Simulation summary

Ni4HfS4 (I-42m, no. 121)
functional: GGA-PBEsol
DOS within ~0.2 eV of EF: 0.813 states/eV per atom
Hill-averaged shear modulus GH: 30.13 GPa
aggregate Young's modulus Y (VRH): 83.31 GPa
C11: 159.2 GPa
C12: 88.47 GPa
C13: 103.6 GPa

VTiN2 (R-3m, no. 166), uniaxial ε_[11-20] = +2.4%, ε⊥ = 0
functional: WC
DOS within ~0.2 eV of EF: 0.567 states/eV per atom
average Fermi velocity: 4.467 10⁵ m/s

Pt6V2B (Fm-3m, no. 225)
functional: OFR2
DOS within ~0.2 eV of EF: 0.859 states/eV per atom
spin polarisation of the electronic states near the Fermi level: 95.98 %
largest local spin magnetic moment μ_spin: 2.201 μ_B

Pt4CoFe3 (C2/m, no. 12)
functional: r²SCAN
DOS within ~0.2 eV of EF: 0.483 states/eV per atom
spin polarisation of the electronic states near the Fermi level: -40.10 %
largest local spin magnetic moment μ_spin: 3.257 μ_B

AlCuNiTi (P-3m1, no. 164)
functional: GGA-PBEsol
DOS within ~0.2 eV of EF: 0.530 states/eV per atom
Hill-averaged shear modulus GH: 78.20 GPa
aggregate Young's modulus Y (VRH): 201.0 GPa
C11: 282.9 GPa
C12: 102.5 GPa
C13: 85.80 GPa

MoIr3 (P63/mmc), -1.5% uniaxial strain along [1-100]
functional: HSE
DOS within ~0.2 eV of EF: 0.466 states/eV per atom
strain-induced change in total energy: 6.260 meV/atom
axial stress under uniaxial loading (tensile positive): -9.428 GPa

CoAu2CuSn4 (P3m1)
functional: HISS
DOS within ~0.2 eV of EF: 0.316 states/eV per atom

In2Cu2Rh4BC (I4/mmm, no. 139)
functional: HSE
DOS within ~0.2 eV of EF: 0.185 states/eV per atom